According to r2SCAN+rVV10, KTaO3 crystallized in a perovskite lattice ((001) film at -3% biaxial strain, space group P4mm) (remark: not checked against measurements; functionals give different space groups) has a mean bond length of K of 2.777 Å, a shortest bond of K of 2.730 Å, an effective coordination number of K of 11.6, a largest displacement of K from its ideal site of 0.12 Å, a mean bond length of Ta of 1.941 Å and a shortest bond of Ta of 1.878 Å.